Simulation summary

## Rh1 Ru1 in #187
r2SCAN meta-GGA results
shear modulus μ: 148 GPa
elastic modulus: 384 GPa